DFT results

According to optB88-vdW//rev-vdW-DF2, the decomposition of surface-bound CH2NCH2 to surface-bound CH2NCH and hydrogen adatom on Pt(111) (remark: not checked against measurements) has a ΔE of reaction with adsorbates at infinite separation of 0.03 eV.
At the rev-vdW-DF2 level, the reaction Cu(CF2C(O)CHC(CF3)O)(cod)* → Cu(cod)* + CF2C(O)CHC(CF3)O* on Al/Cu-terminated η2-CuAl(001) (axes b < c < a) (cod: 1,5-cyclooctadiene) (remark: this method puts whole depositions too far uphill) shows a ΔE of reaction with adsorbates at infinite separation of -0.77 eV.
According to r²SCAN+rVV10//rev-vdW-DF2, the reaction cyclo[C(CHCH)CHCHCHCH]* → cyclo[C(CHC)CHCHCHCH]* + H* on Al/Ru-terminated RuAl(110) (remark: not checked against measurements; the slab's lower magnetic state isn't used) has a ΔE of reaction with adsorbates at infinite separation of -0.18 eV.
At the RPBE//rev-vdW-DF2 level, the dissociation of adsorbed MoOCl4 into adsorbed MoOCl3 and Cl on O-precovered Mo(110) (10.7 O atoms per nm²) (surface cell area 1.12 nm²) (remark: this method puts whole depositions too far uphill; the layer rearranges into a higher form than its reference, and a lower one may exist; a pose with a barely broken bond is lower; an adsorbed state may be short-lived; it may split as it lands; a ligand has nearly left the adsorbed molecule; the layer has a lower arrangement that the search missed) shows a ΔE of reaction with adsorbates at infinite separation of -1.37 eV.
According to rev-vdW-DF2, *CH3CH2I → *CH2CH2I + *H on C2H5*-precovered Ru(0001), 4.9 C2H5* nm⁻² (surface cell area 1.02 nm²) (remark: not checked against measurements; an adsorbed state may be short-lived; the layer has a lower arrangement that the search missed; the search may have missed a lower arrangement of the layer) has a ΔE of reaction with adsorbates at infinite separation of 0.48 eV.
According to rev-vdW-DF2, the reaction HCOOH* → COOH* + H* on Rh(211) precovered with 2.8 CH2CHCH2 per nm² (1.07 nm² cell) (remark: not checked against measurements) has a ΔE of reaction with adsorbates at infinite separation of -0.65 eV.
At the r²SCAN+rVV10//rev-vdW-DF2 level, the reaction Si2H6* → 2 SiH3* on Si-terminated tetragonal WSi2(112) precovered with 4.8 CH3 per nm² (1.24 nm² cell) (remark: not checked against measurements) shows a ΔE of reaction with adsorbates at infinite separation of -0.21 eV.
At the r²SCAN+rVV10//rev-vdW-DF2 level, the reaction Al(CH3)* → Al* + CH3* on Al-terminated Al3Ti(110) precovered with 5.7 Al(CH3) per nm² (surface cell area 1.4 nm²) (remark: this method puts whole depositions too far uphill; the layer rearranges into a lower form than its reference; the layer has a lower arrangement that the search missed; the search may have missed a lower arrangement of the layer) shows a ΔE of reaction with adsorbates at infinite separation of -0.01 eV.